Simulation summary

When cleavage of a bond to H in SiHN(C(CH3)(NCH3))(CH3)* forming SiN(C(CH3)(NCH3))(CH3)* and H* on ruthenium (10-11) is calculated with r2SCAN+rVV10//rev-vdW-DF2 (remark: not checked against measurements), the reaction energy for separately adsorbed reactants and products is -0.62 eV.
When SiH3Cl adsorbed on dried amorphous SiO2 surface exposing strained Si sites (free OH density 1.4 nm⁻²) (A = 1.45 nm² per cell) is calculated with transition-state theory on rev-vdW-DF2//r2SCAN+rVV10 (remark: not checked against measurements; one patch of a glass that a learned potential made; the slab has a lower form), the Arrhenius E_des for intact molecular desorption at 250 °C is 0.31 eV, the log10 of the rate coefficient for molecular desorption in s⁻¹ at 150 °C is 12.0 and the log10 of the rate coefficient for molecular desorption in s⁻¹ at 250 °C is 12.8.
We ran HSE06 on r2SCAN geometries on a Ga atom (bonded to 4 O; 3.60 Å from the defect) at interstitial H (charge +1; as a hydroxyl; nearest metals Ga at 2.3 Å, Zn at 2.5 Å, Zn at 2.7 Å, In at 2.8 Å and In at 3.5 Å) in amorphous InGaZnO4 generated with a cooling rate of 270 K/ps (remark: such values missed their lab check; a learned potential made the glass; includes a lasting rearrangement of the glass) and found that its ⁷¹Ga quadrupolar coupling constant C_Q is 8.8 MHz.
We ran optB88-vdW//r2SCAN+rVV10 on the reaction Ru(tmm)(CO)3 → Ru(CO)3* + tmm* (Ru(tmm)(CO)3 = tricarbonyl(trimethylenemethane)ruthenium) at a full inhibitor layer of butanethiol (bound by BuSH → C4H9S* + ½ H2; 6.1 per nm²) on bare Cu(111) (1.48 nm² cell) (remark: not checked against measurements; a surface atom is drawn up, over an unknown barrier; from a constrained structure, not a true saddle; its electronic state is in doubt) and found that its transition-state energy relative to the separated reactants is 4.23 eV, its Ea from the adsorbed state is 4.67 eV and its increase in TS energy caused by the inhibitor, relative to the uninhibited surface, each at its best site is 4.33 eV.
When CH/CoSi2(111) (Si-terminated) is calculated with rev-vdW-DF2, the net QTAIM charge on the adsorbate is -1.43 e, the Δφ on adsorption at 1.12 nm² per adsorbate is -0.27 eV and the maximum harmonic vibrational wavenumber of the adsorbate is 3031 cm^-1.
When Cu substituting for Si in disilicon dinitride oxide in Cmc21 (charge +1, spin 2, about C1 symmetry, nucleus: Cu with 1 O at 1.78 Å and 3 N at 1.85 to 1.97 Å, part of the defect and with the most spin) is calculated with PBEsol on HSE06 geometries (remark: transition-metal guests' couplings missed their lab check; the orbital term is left out, and may be large), the dipolar ⁶³Cu hyperfine coupling A_dip (A∥ = A_iso + 2A_dip) is -20.0 MHz.
When an In atom (neighbours O at 2.09, 2.12, 2.16, 2.22 and 2.58 Å; nearest metal Zn at 3.00 Å; 2.09 Å from the defect) with the most spin in its sphere at an O vacancy (charge +1; the missing O was bonded to 3 In and 1 Zn; nearest metals Zn at 1.8 Å, In at 2.1 Å, In at 2.1 Å, In at 2.9 Å and In at 3.1 Å) in non-crystalline In-Zn oxide of metal composition In:Zn = 1:1 is calculated with LAK on r2SCAN geometries (remark: a learned potential made the glass; it may ionize in a larger cell; this form is never the stable one in HSE06), the Ns↑ − Ns↓ in the atom's PAW sphere is 0.051 electrons, the p component of the local spin magnetization in the PAW sphere is 0.043 electrons and the d-orbital spin population in the atom's PAW sphere is 0.010 electrons.
When an O atom (bonded to 3 Ga at 1.85 to 1.90 Å) (the higher in coupling of 2 such) in amorphous In-Ga-Zn oxide (In:Ga:Zn = 2:3:1) (defect-free, quenched sample 1) is calculated with HSE06 on r2SCAN geometries (remark: such values missed their lab check; a learned potential made the glass), the ¹⁷O C_Q is 6.32 MHz.
We ran r²SCAN on interstitial Ni in gallium(III) nitride (total magnetic moment 2 μB for q = +2 and 1 μB for q = +1) (remark: one vibration describes it poorly; such barriers missed their lab check, and real ones can be far lower) and found that its classical electron-capture energy barrier from the crossing of the configuration-coordinate curves, initial charge +2 is 0.45 eV, its nonradiative electron capture barrier in the Marcus approximation, charge state +2 before capture is 0.11 eV, its classical h⁺ capture barrier (CCD curve crossing, q_initial = +1) is 0.04 eV and its ΔEb for h⁺ capture (Marcus), initial charge state +1 is 0.01 eV.
We ran r2SCAN + Landauer transport on C interstitial at the asymmetric Σ75 (3 -4 0)/(2 -11 10) grain boundary in fcc Rh (misorientation 52.2°) (site at rank 100 of 141 in descending stability according to a machine-learned interatomic potential, solute atoms per area 0.92 nm⁻²) (remark: this method missed its lab check on pure metals' clean boundaries; it moved off that site as it relaxed) and found that its RA_doped − RA_clean is 0.011 fΩ m², its RA product is 0.425 fΩ m², its average electron reflection coefficient, incident from the (3 -4 0) grain is 50.0 %, its average electron reflection coefficient, incident from the (2 -11 10) grain is 49.5 % and its Landauer conductance per unit area is 1.171 ×10¹⁵ S/m².
We ran r2SCAN-D4/SMD//B3LYP-D4 on the cleavage of the B–O bond in the borosilicate glass model cluster BF2–OSi(OH)3 by aqueous F⁻ (with 3 extra explicit water molecules and 1 M etchant, via an associative route) (remark: this method missed its lab check; the change with temperature is unreliable; a lower path may exist) and found that its log10 of the reaction rate per bond in 1/s from the Eyring equation at 80 °C with 1 M etchant is -6.5.
When an In atom (bonded to 6 O; 3.96 Å from the defect) at interstitial H (charge -1; as H on metal; nearest metals In at 1.9 Å, In at 2.0 Å, Ga at 2.8 Å, Ga at 3.0 Å and In at 3.5 Å) in amorphous In-Ga-Zn oxide (In:Ga:Zn = 3:2:1) is calculated with r²SCAN (remark: such values missed their lab check, which had only other elements; a learned potential made the glass; the structure isn't a minimum in HSE06; usually not the lowest form at this charge), the nuclear quadrupole interaction constant C_Q(¹¹⁵In) is 218 MHz and the η (EFG) is 0.82.
We ran r²SCAN on an In atom (with a share of the trapped electrons; neighbours O at 2.11, 2.19, 2.22 and 2.24 Å; nearest metal In at 2.86 Å; 2.38 Å from the defect) at interstitial H (charge -1; as a hydroxyl; nearest metals Ga at 2.3 Å, In at 2.4 Å, In at 2.4 Å, Zn at 2.5 Å and Ga at 2.5 Å) in amorphous mixed oxide of indium, gallium and zinc in the atomic proportions 2:2:1 (remark: not checked against measurements; a learned potential made the glass; it may ionize in a larger cell; metals trap two of the electrons, and in HSE06 such forms are almost never as stable as charge +1; without the cell's charged background, about 0.2 eV higher per unit of positive charge; with the core hole its sign may differ) and found that its initial-state In 1s core-level shift (CLS) from the mean In binding energy in the defect-free film is -0.02 eV and its initial-state contribution to the In 1s binding energy shift, referenced to the same atom with no defect present is 0.30 eV.
When the band of the Si-H stretch of SiH bonded to Ge and two Si (one mode per cell) at the reacting site after the step SiH3CH3(g) → SiH2CH3* + H* (at the two atoms of one dimer (bare Si and bare Ge)) on bare Si(001)-2×1 (in-plane cell area of 2.4 nm²) is calculated with r2SCAN+rVV10 (remark: not checked against measurements; this method's intensities are noisy on Si and Ge, and weak ones by twofold or more; the product may have lower forms), the IR intensity per cell with the field normal to the surface is 9.9 km/mol.
When EtOH adsorbed on hydroxylated monoclinic HfO2(-111), with 2.3 terminal OH and 2.3 bridging OH per nm² (coverage 0.76 per nm², intact) is calculated with r2SCAN+rVV10, the net atoms-in-molecules (Bader) charge on the adsorbate is 0.01 e and the vacuum level shift upon adsorption is -0.39 eV.
We ran r2SCAN+rVV10 on sphalerite-type Al0.83Sc0.17N with Lu occupying 16.7% of the cation sublattice (relaxed lattice parameters and positions (zero stress), one Al32Sc8Lu8N48 SQS, no configurational averaging) and found that its cell volume normalised by the number of cation sites is 23.84 Å³.
We ran r2SCAN+rVV10 with PBEsol's Born charges and ε∞ on TiO2 (anatase, 8 f.u.) with Ti partially replaced by 1 Dy and 1 Ta (space group P1, lowest-energy configuration sampled, fully relaxed at zero pressure, a ≤ b in the parent anatase frame, single domain, strain held fixed, 0 K) (remark: this method missed its lab check; functionals disagree on whether it's polar; the cell is polar, so this may be a frozen ferroelectric's response) and found that its average total (electronic + ionic) dielectric constant is 45.3, its total (electronic + ionic) dielectric constant along a is 53.1, its total (electronic + ionic) dielectric constant along b is 59.8 and its static dielectric constant along c is 23.0.
When a Ga atom (neighbours O at 1.84, 1.89, 1.95 and 1.97 Å; H at 1.64 Å; nearest metal Ga at 2.94 Å; 1.64 Å from the defect) at interstitial H (charge -1; as H on metal; nearest metals Ga at 1.6 Å, In at 1.8 Å, Ga at 3.3 Å, In at 3.3 Å and In at 3.5 Å) in non-crystalline In-Ga oxide of metal composition In:Ga = 1:1 is calculated with r²SCAN (remark: such values missed their lab check; a learned potential made the glass; usually not the lowest form at this charge; includes a lasting rearrangement of the glass), the ⁷¹Ga quadrupolar coupling constant C_Q is 23.9 MHz and the η (EFG) is 0.36.
When an O atom (bonded to 2 Ga and 1 Zn; 3.08 Å from the defect) at interstitial H (charge +1; as a hydroxyl; nearest metals Zn at 2.2 Å, Zn at 2.5 Å, In at 2.6 Å, In at 2.8 Å and In at 2.8 Å) in amorphous In-Ga-Zn oxide (In:Ga:Zn = 1:1:2) is calculated with r²SCAN (remark: not checked against measurements; a learned potential made the glass; without the cell's charged background, about 0.2 eV higher per unit of positive charge; with the core hole its sign may differ), the initial-state O 1s core-level shift (CLS) from the mean O binding energy in the defect-free film is 0.02 eV and the initial-state contribution to the O 1s binding energy shift, referenced to the same atom with no defect present is 0.31 eV.
When the migration of a substitutional Pt impurity atom into a neighboring V_Mo in molybdenum in Im-3m (migration path of 2.73 Å, initial-to-final site vector (0.5, 0.5, 0.5) in crystal coordinates) is calculated with LAK + a wind-force scattering model (remark: the same calculation in r2SCAN missed its lab check; its sign is often wrong in transition metals), the electromigration wind-force coefficient K, Z*_wind × ρ, with j parallel to the jump vector (negative = force in the direction of electron flow) is -213 μΩ-cm.
When gas-phase CH2FCN fragmenting into CH2FC and atomic nitrogen (parent molecule: fluoroacetonitrile) is calculated with B2GP-PLYP-D3(BJ)//ωB97X-D3(BJ) (remark: not checked against measurements), the dissociation energy at 0 K is 8.96 eV.
We ran harmonic transition-state theory on optB88-vdW//rev-vdW-DF2 on the reaction CH3CH(CH3)NCHCNC(CH2)CH2* → CH3CH(CH2)NCHCNC(CH2)CH2* + H* on Ni(111) (remark: the same calculation in rev-vdW-DF2 missed its lab check on barriers) and found that its base-10 logarithm of the forward reaction rate constant in s⁻¹ at 200 °C is 4.7, its base-10 logarithm of the forward reaction rate constant in s⁻¹ at 300 °C is 6.1, its base-10 logarithm of the forward reaction rate constant in s⁻¹ at 400 °C is 7.1 and its log10 of the reverse rate constant in s⁻¹ at 300 °C, per site at unit coverages is 7.7.
We ran transition-state theory on rev-vdW-DF2//r2SCAN+rVV10 on the reaction C2H4(g) → C2H4* (addition to dangling bonds; one C atom bonds to each site) at the two atoms of one dimer (bare Ge and bare Ge) on clean Ge(001)-(2×1) surface (A = 2.56 nm² per surface cell) (remark: r2SCAN+rVV10 missed its lab check on barriers) and found that its decadic logarithm of the rate per available site in 1/s, from the gas phase over the barrier, at 1 Torr and 300 °C is 3.3, its decadic logarithm of the rate per available site in 1/s, from the gas phase over the barrier, at 1 Torr and 400 °C is 3.1, its decadic logarithm of the rate per available site in 1/s, from the gas phase over the barrier, at 1 Torr and 500 °C is 2.9, its log10(k/s⁻¹) from the adsorbed state at 300 °C is 9.5, its log10(k/s⁻¹) from the adsorbed state at 400 °C is 9.9 and its log10(k/s⁻¹) from the adsorbed state at 500 °C is 10.2.
When a V_O defect in the TaC(001)–m-HfO2(001)–TaC(001) sandwich (distance to the outermost electrode plane 6.3 Å, interface 1, in HfO2 (monoclinic), coordination 3 Hf, sheet density 7.5×10¹³ cm⁻²) is calculated with LAK (remark: one site in one model), the defect charge state in electronic equilibrium with the electrode is 0.00 e and the Bader electron transfer from the defect to the electrode is -0.01.